Computed values

- pristine C54 TiSi₂(001), surface Ti atom (bonded to 8 Si, and to O of the adsorbate; 0.1 Å above the adsorbate-free surface's top heavy atom; one of 2 alike) beside intact adsorbed Ti(OiPr)4, surface coverage 0.64 nm⁻²: r2SCAN on r2SCAN+rVV10 geometries (remark: the thin slab distorts; the surface is metastable, as it has a lower form) Bader charge of Ti (ground state) 1.44 e, Bader charge of Ti (with the core hole, counting its charge) 1.03 e
- bare rutile TiO2(110), surface Ti atom (bonded to 5 O, and to N of the adsorbate; 1.2 Å below the adsorbate-free surface's top heavy atom; one of 2 alike) beside reacted Hf(NMe2)4 (split into C6H18HfN3 (on O and Ti) and C2H6N (on Ti)), coverage 0.87 per nm²: r2SCAN on r2SCAN+rVV10 geometries (remark: other products may be lower; less sure, as electrons probably drifted into a level that the hole pulls down) Bader charge of Ti (with the core hole, counting its charge) 2.05 e
- bare TiN(100) surface, surface Ti atom (bonded to 5 N, and to Si of the adsorbate; 0.1 Å below the adsorbate-free surface's top heavy atom) beside intact adsorbed SiI4, surface coverage 0.86 nm⁻²: r2SCAN on r2SCAN+rVV10 geometries (remark: partly dissociated, with a bond stretched by over 18%; at best metastable, as a reacted form is lower) Bader charge of Ti (ground state) 1.77 e, Bader charge of Ti (with the core hole, counting its charge) 1.40 e
- 2H-MoS₂, O-Ti pair (OS–TiMo), 2H polytype, at the measured lattice, charge 0, atom: Ti with 1 O at 2.00 Å and 5 S at 2.42 to 2.44 Å, part of the defect: DFT (r2SCAN) Bader charge of Ti (ground state) 1.70 e